Task: estimate the r2SCAN+D3(BJ) result for monoclinic Si4SOSe6 (Cm) (remark: doubtful: the cell and its end members may not have kept one structure).
Answer: energy of mixing from Si2SSe3 and Si2OSe3 in the C2/m structure -2.777 meV/atom